First-principles data

Formula  Space group  System  Theory  Remark  Formation energy [eV]
Ba3In2O4S2  I4/mmm  neutral O vacancy, 33-atom cell, from the pure elements  DFT (LDA)  doubtful: it includes the strain energy of another functional's geometry  3.58
full-Heusler TiMn2Al  -  neutral Mn_{Ti}, pure-element reservoirs, 32-atom supercell  r2SCAN+rVV10  doubtful: the run may have ended in a false, metastable or unconverged electronic or spin state  1.07